Computed values

Calculations on Mo3WRu10Cu2 (Imm2) with DFT (r2SCAN) yield a density of 12.13 g/cm³, a mean distance to the nearest neighbour of 2.651 Å, a lattice constant a of 5.460 Å, a lattice constant b of 8.628 Å, a lattice constant c of 9.350 Å and a mean distance from W to its 12 nearest neighbours of 2.700 Å.

Calculations on Ni substituting for Zn (12-fold site) in C14 TiZn2 (P63/mmc) (1 in 24) with PET-OMat-S (machine-learned potential) yield a substitution energy of -0.24 eV.

Calculations on a (100)-oriented surface of Ga<sub>2</sub>Ni<sub>5</sub>Si (No. 139) (film thickness 7.3 Å) with hybrid DFT (HSE06) (remark: doubtful: it includes the strain energy of another functional's geometry) yield a surface energy of 1.59 J/m².

With SevenNet-l3i5+D3(BJ) (machine-learned potential), we obtain for a neutral O vacancy defect (6-fold site) in ZrCs<sub>2</sub>O<sub>3</sub> (No. 63) (36-atom host supercell, chemical potentials taken from the elemental phases) a defect formation energy of 5.83 eV.